Calculated properties

crystal  theory  remark  migration barrier of the pair of substitutional Li and a vacancy on Rh sites (along [001]) [eV]  migration barrier of the pair of substitutional Li and a vacancy on Rh sites (along [1-30]) [eV]
Li grain-boundary diffusion in fcc Rh along the Σ5 (310)[001] symmetric tilt boundary  r²SCAN  this method missed its lab check  1.10  1.17